First-principles data

An In atom (bonded to 4 O; 3.24 Å from the defect) at interstitial H (charge +1; as a hydroxyl; nearest metals Zn at 2.5 Å, In at 2.6 Å, Zn at 2.6 Å, In at 2.8 Å and In at 3.0 Å) in amorphous InGaZnO$_4$ with a low mass density of 4.75 g cm⁻³ was studied in r2SCAN (remark: not checked against measurements; a learned potential made the glass; without the cell's charged background, about 0.2 eV higher per unit of positive charge; with the core hole its sign may differ), where its initial-state indium 1s core-electron binding energy minus its mean value in the film without defects equals 0.62 eV and its In 1s binding energy shift without final-state effects, relative to the same atom in the absence of the defect equals 0.18 eV.